## HNEtMe adsorbed on bare CoSi2(111), ending in a Si-Co-Si trilayer, not dissociated, surface concentration 0.91E14 cm-2
r²SCAN+rVV10 results
shortest interfacial N-Si bond, adsorbate N to substrate Si: 1.96 Å
largest C-N bond length change upon adsorption: 0.046 Å
largest C-H bond length change upon adsorption: -0.016 Å
largest N-H bond length change upon adsorption: 0.010 Å

## AlH2F on Al/Ir-terminated IrAl(110)
detailed balance with unit sticking on r²SCAN+rVV10//rev-vdW-DF2 results
remark: the same calculation in rev-vdW-DF2 missed its lab check on binding energies; a bond is so stretched that an adsorbate may be little more than its pieces
log10 of the rate constant for desorption in s⁻¹ at 200 °C: -26.9
log10 of the rate constant for desorption in s⁻¹ at 300 °C: -19.4
log10 of the rate constant for desorption in s⁻¹ at 400 °C: -14.2